Computed values

GdRuIn$_{5}$ (P4/mmm, No. 123)
functional: r²SCAN+rVV10
ΔH$_{f}$: -0.4 eV atom⁻¹